transition-state theory on optB88-vdW//r2SCAN+rVV10 (no better than guessing on published processes) gives the initial uptake of MoO2Cl2 after the inhibitor aniline (100 Pa; a layer with a one-molecule gap in each cell wherever it stays) on bare Mo(110) versus 4H-SiC(0001), with one H on each top Si atom (precursor partial pressure 10 Pa) (remark: r2SCAN+rVV10 missed its lab check on sticking probabilities; first steps on ideal surfaces, not a film's selectivity; this approach missed its lab check on selectivity; uptake on Mo(110) may be too high) a log10 of the uptake rate on Mo(110) over that on H-terminated SiC (250 °C) of 12.9.